Computed values

crystal & symmetry & system & theory & ionization potential [eV] \\
\hline
Sr4CaO5 & I4/m & (110) surface, 22.6 Å film & r2SCAN-L & 3.3 \\
InAlBP3 & Imm2 & (010) surface, 3.7 Å film & HSEsol & 5.3 \\
ordered HfS1.5Te0.5 & - & two-dimensional crystal & DFT-PBEsol & 5.1 \\
YSiTe3 & P-31m & sheet, 2 layers & r2SCAN+rVV10 & 5.9 \\